According to r2SCAN, SnGe2CSi8 (Cm) (remark: doubtful: the cell and its end members may not have kept one structure) has a formation energy referenced to the P1 phases of SnGe3Si8 and SnC3Si8 of 91.81 meV atom⁻¹.